First-principles data

At the HSE06@PBE level, cubic caesium hexafluorosilicate in Fm-3m shows a calculated band-gap energy of 9.41 eV.